DFT-HSE06 run on Ba1 Ir1 Rh1 Sn2 in P4/nmm (remark: doubtful: it includes the strain energy of another functional's geometry) finished: enthalpy of formation = -0.63 eV per atom
DFT (LDA) run on S1 Se5 Sn1 Ti2 in P3m1 (remark: doubtful: it includes the strain energy of another functional's geometry) finished: enthalpy of formation = -0.93 eV per atom